Relaxed structures from a DFT study of C on Si's site next to Hf on Si's site in Si3N4 (P63/m)

They can include metastable forms and reference structures, such as a clean host or a free molecule. Learned potentials proposed many of the starting structures, and made any amorphous part.

A periodic cell (CHfN96Si70, charge +1, net moment 1 μB), relaxed in HSE06:
168
Lattice="0 -13.1593 0 11.3963 -6.5797 0 -3.7988 6.5797 11.6104" pbc="T T T"
N 8.623 -15.328 0.734
Si 5.393 -14.671 0.733
Si 10.039 -14.331 0.714
N 5.186 -12.951 0.734
N 9.014 -11.32 0.726
N 1.391 -11.18 0.721
Si 7.456 -10.603 0.74
Si -0.205 -10.507 0.716
N 0.009 -8.799 0.711
N 4.748 -8.778 0.725
Si 1.593 -8.114 0.719
Si 9.294 -8.136 0.735
N 1.432 -6.389 0.729
N 8.845 -6.421 0.74
Si 3.59 -3.923 0.736
N 1.068 -2.207 0.717
N 3.817 -2.208 0.732
Si 2.442 -1.154 0.718
N 7.798 -8.939 0.845
N 5.184 -4.666 0.762
Hf 6.331 -7.586 0.891
N 10.371 -17.598 2.16
Si 7.811 -15.826 2.179
N 6.226 -15.128 2.182
N 10.043 -13.411 2.178
N 2.395 -13.34 2.158
Si 5.177 -12.005 2.185
Si 9.853 -11.7 2.18
Si 2.223 -11.615 2.175
N 6.6 -11.031 2.174
N 3.823 -10.924 2.238
Si 3.994 -9.208 2.187
N 2.412 -8.543 2.195
N 10.147 -8.479 2.18
Si 1.399 -5.446 2.186
Si 8.956 -5.431 2.191
N 0.026 -4.403 2.179
N 2.79 -4.408 2.198
N 7.573 -4.395 2.2
Si 0.277 -2.696 2.177
Si 5.943 -4.932 2.313
N 5.798 -6.665 2.653
N 7.698 -8.838 3.509
N 8.616 -15.353 3.633
Si 5.387 -14.674 3.637
Si 10.021 -14.335 3.636
N 5.204 -12.951 3.631
N 8.993 -11.286 3.616
N 1.374 -11.182 3.618
Si -0.218 -10.507 3.621
Si 7.436 -10.544 3.601
N -0.006 -8.799 3.634
Si 1.57 -8.105 3.644
Si 9.25 -8.087 3.609
N 1.416 -6.384 3.644
N 8.993 -6.376 3.631
N 1.062 -2.195 3.635
N 3.779 -2.133 3.629
Si 2.411 -1.107 3.619
N 4.803 -8.515 3.696
N 5.147 -4.39 3.715
Si 3.522 -3.824 3.661
C 5.514 -7.331 3.782
N 6.585 -10.972 5.049
N 5.891 -6.789 4.991
Si 5.184 -11.994 5.068
Si 2.209 -11.613 5.071
N 3.812 -10.932 5.051
Si 3.988 -9.228 5.124
N 2.41 -8.547 5.096
N -1.397 -6.806 5.087
Si 1.374 -5.431 5.093
Si 8.972 -5.43 5.078
Si -1.582 -5.086 5.079
Si 5.961 -4.986 5.098
N -0.003 -4.394 5.079
N 2.758 -4.388 5.104
N 7.577 -4.408 5.087
Si 0.228 -2.684 5.075
Si 7.802 -2.678 5.086
N -1.346 -1.952 5.072
N 6.23 -1.954 5.087
N 2.382 -0.173 5.068
N -1.025 2.164 5.075
N 7.578 -8.747 6.398
N 8.615 -15.349 6.53
N 5.204 -12.939 6.52
N 1.376 -11.168 6.519
N 8.967 -11.182 6.518
Si -0.217 -10.488 6.527
Si 7.385 -10.481 6.501
N -0.007 -8.777 6.542
Si 9.188 -8.092 6.505
Si 6.161 -7.751 6.48
Si -1.385 -7.742 6.537
N 1.409 -6.374 6.545
N 8.977 -6.375 6.524
N 1.025 -2.177 6.522
N 3.796 -2.177 6.532
Si 5.389 -1.505 6.533
Si 2.412 -1.14 6.503
N 4.798 -8.776 6.559
Si 1.577 -8.097 6.55
N 5.156 -4.594 6.56
Si 3.568 -3.887 6.553
N 6.189 -6.793 7.93
N 2.375 -0.195 7.937
Si 5.176 -11.999 7.973
N 3.791 -10.97 7.987
N 6.577 -10.974 7.96
Si 3.991 -9.26 8.008
N 2.421 -8.543 7.994
N -1.419 -6.78 7.975
Si 1.376 -5.421 7.994
Si -1.595 -5.057 7.974
Si 6.005 -5.064 7.989
N -0.005 -4.384 7.978
N 2.776 -4.394 8.004
N 7.591 -4.391 7.984
Si 0.208 -2.67 7.969
Si 7.807 -2.677 7.982
N -1.387 -1.976 7.957
N 6.226 -1.96 7.983
Si -2.426 1.15 7.981
Si 2.197 1.527 7.972
N -1.024 2.166 7.977
Si 7.382 -10.51 9.424
N -0.009 -8.757 9.438
N 7.596 -8.796 9.388
N 4.818 -8.745 9.434
Si 1.583 -8.094 9.442
Si -1.383 -7.723 9.427
Si 6.23 -7.747 9.397
N 1.408 -6.372 9.44
N -2.429 -4.62 9.429
N 5.181 -4.625 9.445
N 1.014 -2.168 9.422
Si -2.214 -1.53 9.415
Si 5.4 -1.51 9.436
Si 2.417 -1.137 9.381
N -2.392 0.193 9.426
N 5.206 0.211 9.426
N 1.37 2.041 9.409
Si -0.226 2.693 9.425
N -2.761 4.389 9.421
Si 3.597 -3.909 9.452
N 3.804 -2.187 9.469
N 2.414 -0.1 10.722
Si 2.209 1.585 10.845
Si 5.142 -12.008 10.878
N 6.578 -11.028 10.888
N 3.803 -10.928 10.896
Si 4.018 -9.222 10.891
N 2.428 -8.538 10.894
N -1.41 -6.786 10.882
N 6.232 -6.819 10.856
Si 1.382 -5.427 10.89
Si -1.586 -5.065 10.878
Si 6.042 -5.103 10.875
N 0.003 -4.394 10.877
N 2.801 -4.425 10.902
N 7.618 -4.402 10.881
Si 0.194 -2.681 10.866
N -1.386 -1.98 10.868
N 6.285 -1.941 10.873
Si -2.401 1.135 10.884
N -1.001 2.159 10.886
Si -3.546 3.888 10.876

A periodic cell (CHfN96Si70), relaxed in HSE06:
168
Lattice="0 -13.1593 0 11.3963 -6.5797 0 -3.7988 6.5797 11.6104" pbc="T T T"
Si 7.365 -10.542 0.635
N 8.619 -15.307 0.702
Si 5.374 -14.718 0.696
Si 10.027 -14.288 0.7
N 5.123 -13.023 0.662
N 1.346 -11.201 0.725
N 8.965 -11.2 0.685
Si -0.206 -10.448 0.724
N 0.017 -8.743 0.71
Si 1.616 -8.09 0.738
N 1.405 -6.371 0.725
Si 3.574 -3.942 0.733
N 1.02 -2.185 0.727
N 3.791 -2.236 0.725
Si 2.424 -1.171 0.727
N 7.602 -8.815 0.808
N 4.817 -8.729 0.773
Si 9.19 -8.098 0.752
Si 6.24 -7.759 0.841
N 9.001 -6.368 0.756
N 5.165 -4.663 0.754
N 6.437 -11.073 1.934
Si 5.078 -12.076 2.108
N 3.724 -11.025 2.13
N 10.376 -17.474 2.167
Si 7.816 -15.79 2.163
N 6.215 -15.124 2.164
N 2.36 -13.388 2.182
N 9.979 -13.342 2.157
Si 2.151 -11.668 2.182
Si 9.765 -11.612 2.184
Si 4.03 -9.321 2.221
N 2.456 -8.545 2.189
N 10.046 -8.506 2.198
Si 1.348 -5.424 2.172
Si 9.015 -5.355 2.17
Si 6.013 -4.994 2.212
N -0.022 -4.378 2.16
N 2.759 -4.414 2.179
N 7.606 -4.352 2.175
Si 0.216 -2.676 2.182
N 6.283 -6.747 2.393
N 8.612 -15.296 3.62
Si 5.38 -14.675 3.624
Si 10.024 -14.279 3.616
N 5.176 -12.954 3.627
N 1.323 -11.223 3.642
N 8.947 -11.125 3.619
Si -0.22 -10.447 3.641
Hf 7.024 -10.184 3.62
N 4.942 -9.071 3.625
N 0.007 -8.742 3.626
N 7.608 -8.232 3.627
Si 1.605 -8.089 3.622
Si 9.301 -7.924 3.636
C 6.678 -7.263 3.625
N 1.383 -6.369 3.619
N 9.192 -6.222 3.637
N 5.159 -4.531 3.62
Si 3.551 -3.884 3.618
N 1.021 -2.191 3.637
N 3.786 -2.182 3.629
Si 2.404 -1.156 3.641
N 6.283 -6.747 4.855
Si 4.031 -9.321 5.029
Si 6.014 -4.994 5.029
Si 5.079 -12.074 5.144
Si 2.151 -11.669 5.102
N 3.724 -11.024 5.135
N 2.456 -8.546 5.055
N -1.419 -6.76 5.072
Si 1.348 -5.424 5.065
Si 9.016 -5.355 5.103
Si -1.631 -5.03 5.053
N -0.021 -4.376 5.09
N 2.76 -4.414 5.057
N 7.606 -4.353 5.072
Si 0.217 -2.675 5.093
Si 7.815 -2.631 5.077
N 6.215 -1.965 5.085
N -1.349 -1.925 5.074
N 2.362 -0.229 5.103
N -1.019 2.263 5.116
N 6.439 -11.071 5.308
N 7.604 -8.811 6.45
Si 6.241 -7.76 6.409
N 8.618 -15.309 6.535
N 0.015 -8.744 6.539
N 4.818 -8.731 6.477
Si 1.614 -8.092 6.504
Si 9.193 -8.097 6.521
Si -1.371 -7.708 6.526
N 1.404 -6.373 6.509
N 9.004 -6.366 6.518
N 5.167 -4.662 6.486
Si 3.576 -3.942 6.5
N 3.792 -2.235 6.535
N 5.123 -13.02 6.592
N 1.344 -11.208 6.564
N 8.966 -11.192 6.55
Si 7.365 -10.539 6.607
Si -0.207 -10.45 6.565
N 1.021 -2.181 6.55
Si 5.374 -1.557 6.553
Si 2.426 -1.17 6.562
Si 4.024 -9.242 7.946
N 6.223 -6.808 7.885
Si 6.024 -5.084 7.939
N 2.783 -4.433 7.946
Si 5.164 -12.025 8.012
N 3.803 -10.96 7.989
N 2.436 -8.55 7.959
N -1.402 -6.781 7.991
Si 1.371 -5.438 7.962
Si -1.586 -5.06 7.993
N 0.003 -4.385 7.994
N 7.604 -4.39 7.96
Si 0.215 -2.672 8
Si 7.817 -2.673 7.984
N -1.374 -1.967 7.977
N 6.222 -1.995 7.999
N 2.403 -0.217 8.021
Si -2.415 1.151 7.983
Si 2.214 1.51 8
N -1.025 2.183 8
N 6.575 -11.016 8.056
N 0.003 -8.788 9.435
N 7.607 -8.783 9.409
N 4.823 -8.743 9.403
Si 1.592 -8.113 9.41
Si -1.373 -7.736 9.437
Si 6.233 -7.737 9.376
N 1.392 -6.394 9.403
N 5.184 -4.635 9.384
Si 3.598 -3.932 9.379
Si -2.201 -1.525 9.437
N -2.394 0.197 9.428
Si -0.206 2.658 9.45
N -2.782 4.408 9.439
Si 7.394 -10.497 9.469
N -2.415 -4.611 9.452
N 1.02 -2.164 9.456
N 3.803 -2.215 9.453
Si 5.389 -1.533 9.451
Si 2.431 -1.163 9.485
N 5.197 0.189 9.466
N 1.376 1.939 9.461
N 6.205 -6.787 10.834
N 2.78 -4.442 10.796
Si 5.18 -12.009 10.904
N 3.804 -10.967 10.894
N 6.569 -10.972 10.908
Si 4.022 -9.249 10.861
N 2.426 -8.575 10.861
N -1.405 -6.791 10.892
Si 1.365 -5.448 10.853
Si -1.583 -5.063 10.901
Si 6.012 -5.067 10.852
N 0.008 -4.379 10.894
N 7.599 -4.388 10.866
Si 0.225 -2.662 10.915
Si 7.808 -2.676 10.89
N -1.361 -1.963 10.891
N 6.218 -1.975 10.908
Si -2.426 1.144 10.881
Si 2.222 1.497 10.911
N -1.016 2.149 10.89
N 2.424 -0.229 10.973

A periodic cell (CHfN96Si70, charge -1, net moment 1 μB), relaxed in HSE06:
168
Lattice="0 -13.1593 0 11.3963 -6.5797 0 -3.7988 6.5797 11.6104" pbc="T T T"
Si 7.359 -10.526 0.642
N 8.619 -15.306 0.705
Si 5.379 -14.715 0.702
Si 10.023 -14.282 0.702
N 5.131 -13.018 0.666
N 1.341 -11.201 0.723
N 8.962 -11.19 0.687
Si -0.207 -10.437 0.721
N 0.018 -8.733 0.704
Si 1.618 -8.087 0.735
N 1.412 -6.368 0.724
N 5.173 -4.634 0.747
Si 3.583 -3.936 0.735
N 1.029 -2.193 0.722
N 3.793 -2.228 0.727
Si 2.424 -1.172 0.727
N 4.804 -8.761 0.755
N 7.586 -8.801 0.809
Si 9.181 -8.096 0.764
N 9.019 -6.363 0.76
Si 6.201 -7.745 0.863
N 6.437 -11.054 1.941
Si 5.09 -12.067 2.115
N 3.719 -11.035 2.123
N 10.376 -17.447 2.162
Si 7.82 -15.798 2.168
N 6.224 -15.117 2.166
N 2.352 -13.392 2.183
N 9.977 -13.335 2.157
Si 2.148 -11.672 2.182
Si 9.758 -11.601 2.192
Si 4.027 -9.329 2.215
N 2.453 -8.547 2.187
N 10.068 -8.505 2.189
Si 1.356 -5.42 2.172
Si 9.028 -5.352 2.179
Si 6.025 -5.028 2.203
N -0.017 -4.381 2.159
N 2.77 -4.413 2.181
N 7.617 -4.355 2.182
Si 0.224 -2.68 2.179
N 6.208 -6.751 2.335
N 8.615 -15.289 3.622
Si 5.386 -14.674 3.627
Si 10.022 -14.272 3.617
N 5.176 -12.954 3.628
N 1.32 -11.222 3.642
N 8.942 -11.109 3.619
Si -0.222 -10.439 3.642
Hf 6.997 -10.096 3.621
N 4.927 -9.102 3.625
N 0.009 -8.732 3.627
N 7.668 -8.183 3.626
Si 1.609 -8.086 3.622
Si 9.336 -7.907 3.635
C 6.769 -7.142 3.625
N 1.392 -6.366 3.619
N 9.303 -6.201 3.638
N 5.185 -4.522 3.622
Si 3.579 -3.894 3.62
N 1.029 -2.2 3.637
N 3.793 -2.184 3.63
Si 2.408 -1.163 3.642
N 6.209 -6.751 4.915
Si 4.028 -9.329 5.036
Si -1.639 -5.018 5.047
Si 6.026 -5.028 5.04
Si 5.09 -12.065 5.141
Si 2.148 -11.673 5.103
N 3.719 -11.034 5.143
N 2.454 -8.548 5.057
N -1.421 -6.753 5.074
Si 1.356 -5.42 5.065
Si 9.029 -5.352 5.096
N -0.017 -4.38 5.092
N 2.77 -4.413 5.058
N 7.618 -4.356 5.068
Si 0.225 -2.678 5.094
Si 7.818 -2.639 5.076
N 6.223 -1.957 5.087
N -1.328 -1.924 5.083
N 2.354 -0.234 5.103
N -1.018 2.29 5.123
N 6.439 -11.052 5.302
N 7.588 -8.797 6.447
Si 6.202 -7.744 6.388
N 8.618 -15.307 6.537
N 8.961 -11.184 6.549
N 4.806 -8.762 6.495
N 0.017 -8.734 6.546
Si 1.617 -8.089 6.507
Si 9.183 -8.095 6.509
Si -1.374 -7.703 6.525
N 1.411 -6.37 6.51
N 9.022 -6.361 6.517
N 5.176 -4.632 6.495
Si 3.585 -3.936 6.501
N 3.794 -2.228 6.536
N 5.131 -13.016 6.591
N 1.341 -11.209 6.566
Si 7.358 -10.522 6.601
Si -0.206 -10.439 6.568
N 1.029 -2.19 6.553
Si 5.378 -1.554 6.552
Si 2.426 -1.171 6.563
N 6.201 -6.807 7.89
Si 6.02 -5.083 7.939
N 2.784 -4.429 7.947
Si 5.165 -12.026 8.013
N 3.797 -10.971 8
Si 4.019 -9.255 7.954
N 2.432 -8.554 7.964
N -1.407 -6.778 7.992
Si 1.372 -5.433 7.963
Si -1.592 -5.055 7.989
N 0 -4.385 7.991
N 7.604 -4.39 7.964
Si 0.209 -2.672 7.995
Si 7.814 -2.674 7.984
N -1.381 -1.968 7.972
N 6.222 -1.99 8.002
N 2.394 -0.22 8.022
Si -2.413 1.153 7.978
Si 2.208 1.506 8.002
N -1.026 2.192 8.002
N 6.573 -11.013 8.054
N 0 -8.783 9.439
N 7.601 -8.777 9.408
N 4.819 -8.749 9.409
Si 1.591 -8.111 9.413
Si -1.378 -7.735 9.436
Si 6.222 -7.734 9.373
N 1.394 -6.392 9.403
N 5.183 -4.627 9.388
Si 3.597 -3.928 9.382
Si -2.206 -1.523 9.431
N -2.39 0.201 9.427
N -2.786 4.41 9.439
Si 7.389 -10.491 9.466
N -2.422 -4.61 9.451
N 1.014 -2.171 9.451
N 3.799 -2.211 9.453
Si 5.387 -1.532 9.455
Si 2.421 -1.163 9.49
N 5.201 0.19 9.47
N 1.374 1.944 9.461
Si -0.206 2.662 9.452
N 6.197 -6.783 10.835
N 2.779 -4.439 10.798
Si 5.182 -12.008 10.91
N 3.803 -10.97 10.896
N 6.567 -10.965 10.906
Si 4.02 -9.253 10.867
N 2.427 -8.571 10.863
N -1.412 -6.792 10.892
Si 1.366 -5.447 10.856
Si -1.589 -5.065 10.899
Si 6.007 -5.063 10.856
N 0.001 -4.39 10.882
N 7.597 -4.388 10.867
Si 0.218 -2.674 10.907
Si 7.803 -2.675 10.891
N -1.367 -1.966 10.885
N 6.213 -1.975 10.913
Si -2.425 1.149 10.88
Si 2.218 1.495 10.914
N -1.016 2.155 10.892
N 2.402 -0.23 10.969

A periodic cell (CHfN96Si70, charge +1, net moment 1 μB), relaxed in DD-r2SCAN (24.8% exact exchange):
168
Lattice="0 -13.1054 0 11.3496 -6.5527 0 -3.7832 6.5527 11.5686" pbc="T T T"
N 8.58 -15.262 0.735
Si 5.364 -14.604 0.734
Si 9.991 -14.271 0.716
N 5.159 -12.891 0.736
N 8.972 -11.269 0.727
N 1.381 -11.132 0.723
Si 7.421 -10.553 0.74
Si -0.207 -10.461 0.718
N 0.004 -8.76 0.713
N 4.72 -8.741 0.725
Si 1.58 -8.075 0.721
Si 9.245 -8.097 0.735
N 1.42 -6.357 0.73
N 8.802 -6.388 0.741
Si 3.573 -3.905 0.737
N 1.054 -2.195 0.719
N 3.796 -2.196 0.733
Si 2.424 -1.149 0.72
N 7.758 -8.897 0.838
N 5.16 -4.647 0.763
Hf 6.298 -7.551 0.886
N 10.325 -17.522 2.156
Si 7.77 -15.755 2.175
N 6.193 -15.06 2.178
N 9.996 -13.354 2.174
N 2.38 -13.285 2.154
Si 5.152 -11.95 2.181
Si 9.807 -11.65 2.176
Si 2.209 -11.568 2.17
N 6.569 -10.979 2.17
N 3.801 -10.877 2.233
Si 3.97 -9.168 2.181
N 2.396 -8.503 2.191
N 10.092 -8.442 2.177
Si 1.39 -5.418 2.181
Si 8.914 -5.402 2.187
N 0.02 -4.381 2.176
N 2.776 -4.385 2.194
N 7.536 -4.372 2.196
Si 0.265 -2.68 2.173
Si 5.915 -4.911 2.308
N 5.775 -6.637 2.648
N 7.664 -8.802 3.519
N 8.573 -15.287 3.624
Si 5.358 -14.606 3.627
Si 9.973 -14.275 3.627
N 5.176 -12.891 3.622
N 8.952 -11.237 3.607
N 1.364 -11.134 3.609
Si -0.221 -10.461 3.612
Si 7.399 -10.504 3.596
N -0.011 -8.759 3.625
Si 1.558 -8.066 3.634
Si 9.21 -8.045 3.603
N 1.404 -6.352 3.634
N 8.949 -6.343 3.622
N 1.048 -2.182 3.625
N 3.758 -2.122 3.619
Si 2.393 -1.102 3.609
N 4.779 -8.482 3.687
N 5.123 -4.373 3.705
Si 3.506 -3.807 3.651
C 5.488 -7.3 3.772
N 3.79 -10.884 5.038
N 6.554 -10.925 5.038
N 5.864 -6.76 4.979
Si 5.157 -11.941 5.055
Si 2.195 -11.565 5.056
Si 3.964 -9.187 5.11
N 2.394 -8.507 5.081
N -1.396 -6.777 5.072
Si 1.364 -5.403 5.078
Si 8.93 -5.401 5.065
Si -1.58 -5.064 5.065
Si 5.932 -4.964 5.085
N -0.008 -4.372 5.064
N 2.743 -4.365 5.088
N 7.54 -4.385 5.073
Si 0.219 -2.669 5.061
Si 7.762 -2.662 5.071
N -1.346 -1.938 5.059
N 6.197 -1.941 5.072
N 2.366 -0.172 5.053
N -1.026 2.16 5.061
N 7.542 -8.709 6.38
N 8.572 -15.284 6.511
N 5.175 -12.881 6.501
N 1.366 -11.12 6.498
N 8.927 -11.134 6.499
Si -0.219 -10.442 6.507
Si 7.352 -10.436 6.483
N -0.012 -8.737 6.521
N 4.772 -8.739 6.539
Si 1.564 -8.057 6.53
Si 9.144 -8.052 6.487
Si -1.386 -7.709 6.517
Si 6.13 -7.719 6.462
N 1.397 -6.342 6.525
N 8.934 -6.343 6.504
N 5.131 -4.573 6.54
Si 3.55 -3.869 6.533
N 1.014 -2.167 6.502
N 3.775 -2.165 6.511
Si 5.36 -1.493 6.513
Si 2.395 -1.134 6.482
Si 5.15 -11.945 7.949
N 6.546 -10.925 7.936
N 6.158 -6.765 7.905
Si -1.593 -5.036 7.949
Si 0.199 -2.655 7.944
N -1.389 -1.963 7.933
N 2.359 -0.193 7.91
Si 2.183 1.522 7.946
N 3.77 -10.921 7.962
Si 3.967 -9.218 7.983
N 2.403 -8.503 7.969
N -1.419 -6.751 7.951
Si 1.366 -5.393 7.969
Si 5.976 -5.043 7.964
N -0.011 -4.362 7.953
N 2.761 -4.372 7.979
N 7.554 -4.369 7.959
Si 7.767 -2.662 7.957
N 6.194 -1.947 7.957
Si -2.421 1.151 7.957
N -1.023 2.162 7.951
Si 2.4 -1.132 9.349
Si 7.349 -10.464 9.394
N 7.559 -8.756 9.359
N -0.014 -8.718 9.408
N 4.79 -8.706 9.404
Si 1.57 -8.055 9.412
Si -1.385 -7.69 9.397
Si 6.197 -7.713 9.368
N 1.396 -6.34 9.41
N -2.423 -4.599 9.399
N 5.155 -4.604 9.415
Si 3.579 -3.89 9.421
N 1.003 -2.158 9.39
N 3.783 -2.175 9.433
Si -2.212 -1.518 9.386
Si 5.371 -1.498 9.405
N -2.388 0.198 9.397
N 5.178 0.216 9.397
N 1.361 2.036 9.377
Si -0.228 2.685 9.394
N -2.758 4.373 9.391
N 2.399 -0.096 10.681
Si 5.117 -11.953 10.843
N -1.41 -6.757 10.847
N 6.2 -6.789 10.822
Si 6.011 -5.08 10.84
Si -1.585 -5.044 10.843
N -0.003 -4.373 10.841
N 7.581 -4.38 10.846
Si 0.185 -2.666 10.83
N -1.388 -1.968 10.833
N 6.251 -1.927 10.837
Si -2.395 1.137 10.849
Si 2.195 1.58 10.808
Si -3.541 3.876 10.841
N 6.547 -10.978 10.853
N 3.782 -10.879 10.86
Si 3.993 -9.179 10.856
N 2.41 -8.498 10.858
Si 1.372 -5.399 10.854
N 2.785 -4.402 10.866
N -1 2.155 10.851

A periodic cell (CHfN96Si70), relaxed in DD-r2SCAN (24.8% exact exchange):
168
Lattice="0 -13.1054 0 11.3496 -6.5527 0 -3.7832 6.5527 11.5686" pbc="T T T"
Si 7.338 -10.495 0.634
N 8.582 -15.241 0.7
Si 5.351 -14.65 0.694
Si 9.984 -14.227 0.698
N 5.101 -12.962 0.659
N 1.342 -11.152 0.722
N 8.931 -11.149 0.682
Si -0.203 -10.4 0.721
N 0.017 -8.702 0.707
Si 1.608 -8.05 0.735
N 1.4 -6.338 0.723
Si 3.562 -3.921 0.731
N 1.014 -2.173 0.724
N 3.775 -2.222 0.723
Si 2.412 -1.164 0.725
N 7.57 -8.773 0.806
N 4.795 -8.692 0.769
Si 9.152 -8.057 0.75
Si 6.212 -7.725 0.837
N 8.965 -6.334 0.754
N 5.146 -4.639 0.751
N 6.413 -11.024 1.926
N 9.938 -13.285 2.149
Si 5.059 -12.02 2.101
N 3.709 -10.975 2.123
N 10.336 -17.396 2.16
Si 7.781 -15.719 2.155
N 6.188 -15.056 2.156
N 2.35 -13.331 2.175
Si 2.144 -11.618 2.175
Si 9.727 -11.562 2.176
Si 4.011 -9.277 2.213
N 2.444 -8.504 2.181
N 10.004 -8.464 2.19
Si 1.345 -5.395 2.164
Si 8.98 -5.325 2.162
Si 5.99 -4.972 2.204
N -0.021 -4.355 2.153
N 2.751 -4.39 2.171
N 7.575 -4.329 2.168
Si 0.213 -2.66 2.174
N 6.254 -6.717 2.382
N 8.575 -15.23 3.607
Si 5.357 -14.607 3.612
Si 9.981 -14.217 3.603
N 5.154 -12.894 3.614
N 1.32 -11.172 3.629
N 8.916 -11.076 3.606
Si -0.217 -10.399 3.628
Hf 6.999 -10.139 3.607
N 4.918 -9.03 3.612
N 0.007 -8.7 3.613
N 7.58 -8.192 3.614
Si 1.598 -8.048 3.609
Si 9.266 -7.882 3.623
C 6.651 -7.231 3.612
N 1.378 -6.336 3.606
N 9.153 -6.189 3.624
N 5.141 -4.508 3.607
Si 3.54 -3.865 3.606
N 1.015 -2.179 3.624
N 3.771 -2.168 3.616
Si 2.392 -1.149 3.628
N 6.254 -6.717 4.84
Si 4.011 -9.277 5.011
N 2.444 -8.506 5.037
Si 1.345 -5.395 5.047
Si -1.623 -5.007 5.036
Si 5.99 -4.972 5.011
N 2.751 -4.389 5.039
Si 5.06 -12.018 5.126
Si 2.143 -11.619 5.084
N 3.709 -10.974 5.116
N -1.413 -6.73 5.055
Si 8.981 -5.325 5.085
N -0.02 -4.354 5.072
N 7.575 -4.33 5.053
Si 0.214 -2.659 5.074
Si 7.78 -2.615 5.059
N -1.345 -1.91 5.056
N 6.187 -1.95 5.067
N 2.352 -0.226 5.085
N -1.013 2.26 5.098
N 6.415 -11.022 5.291
N 7.572 -8.77 6.425
Si 6.212 -7.725 6.387
N 8.58 -15.243 6.512
N 1.341 -11.159 6.541
N 8.932 -11.142 6.527
Si -0.204 -10.402 6.541
N 0.015 -8.703 6.515
N 4.796 -8.693 6.455
Si 1.606 -8.052 6.481
Si 9.154 -8.056 6.497
Si -1.367 -7.674 6.502
N 1.398 -6.34 6.485
N 8.967 -6.333 6.495
N 5.148 -4.638 6.463
Si 3.564 -3.921 6.477
N 1.015 -2.169 6.527
N 3.776 -2.221 6.512
Si 5.351 -1.543 6.529
Si 2.414 -1.163 6.538
N 5.102 -12.959 6.569
Si 7.338 -10.492 6.583
Si 4.005 -9.2 7.918
N 2.424 -8.51 7.93
N 6.197 -6.778 7.857
Si 1.367 -5.408 7.934
Si 6 -5.061 7.91
N 2.773 -4.408 7.917
N 7.573 -4.367 7.931
N -1.371 -1.953 7.948
Si 5.144 -11.969 7.984
N 6.55 -10.965 8.027
N 3.787 -10.911 7.961
N -1.396 -6.751 7.962
Si -1.579 -5.037 7.964
N 0.004 -4.362 7.965
Si 0.211 -2.656 7.971
Si 7.781 -2.657 7.956
N 6.194 -1.981 7.97
N 2.393 -0.214 7.992
Si -2.403 1.153 7.954
Si 2.205 1.506 7.971
N -1.018 2.18 7.971
Si 6.205 -7.703 9.343
Si 3.586 -3.912 9.346
Si 7.366 -10.45 9.435
N 0.002 -8.747 9.401
N 4.801 -8.704 9.37
N 7.576 -8.742 9.375
Si 1.584 -8.072 9.376
Si -1.37 -7.702 9.403
N 1.386 -6.361 9.369
N -2.404 -4.589 9.418
N 5.164 -4.612 9.351
N 1.014 -2.153 9.422
N 3.788 -2.201 9.42
Si -2.193 -1.512 9.403
Si 5.366 -1.519 9.417
N -2.384 0.204 9.394
N 5.176 0.195 9.433
N 1.373 1.935 9.427
Si -0.203 2.651 9.415
N -2.773 4.393 9.405
Si 2.419 -1.155 9.451
Si 4.002 -9.206 10.822
N 2.414 -8.534 10.822
N 6.18 -6.756 10.796
Si 1.361 -5.419 10.814
Si 5.988 -5.045 10.813
N 2.771 -4.418 10.758
N 7.568 -4.366 10.827
Si -2.414 1.147 10.842
Si 5.161 -11.953 10.865
N 3.788 -10.918 10.855
N 6.544 -10.921 10.868
N -1.399 -6.761 10.852
Si -1.576 -5.041 10.862
N 0.007 -4.357 10.854
Si 7.774 -2.66 10.851
Si 0.221 -2.647 10.875
N 6.19 -1.961 10.869
N -1.358 -1.949 10.852
N 2.414 -0.226 10.933
Si 2.214 1.493 10.871
N -1.01 2.146 10.85
